First-principles data

Ba3SrSn4O12 (Pmmm)
functional: DFT (r2SCAN)
largest ωLO among the polar modes: 755 1/cm

YbBi2O4Br (P4/mmm, no. 123)
functional: r2SCAN and PBEsol+U
largest ωLO among the polar modes: 529 1/cm